DFT results

Within r²SCAN, polar orthorhombic (Pca21) Hf0.5Zr0.5O2 with Ti on 6.25% of the cation sites ((001) film at -3% biaxial strain, one quasi-random Hf15Zr15Ti2O64 cell, single domain, axis 1 the long one and 3 along the polarization as counted from fluorite) (remark: not checked against measurements) is found to have an elastic constant C<sub>44</sub> of 94 GPa, an elastic constant C<sub>55</sub> of 105 GPa and an elastic constant C<sub>66</sub> of 156 GPa.
orthorhombic Pca21 ZrO<sub>2</sub> in which Y takes 12.5% of the metal sites by filling one adjacent metal plane after another normal to the a axis and 3.12% of the O atoms are removed to balance the charge (zero external stress, Zr<sub>28</sub>Y<sub>4</sub>O<sub>62</sub> periodic cell, one domain, index 1 for the long axis and 3 for the polar axis, pointing along P relative to fluorite) was studied in r²SCAN (remark: not checked against measurements; the polar phase is strongly distorted), where its elastic constant C<sub>44</sub> equals 59 GPa, its elastic constant C<sub>55</sub> equals 56 GPa and its elastic constant C<sub>66</sub> equals 86 GPa.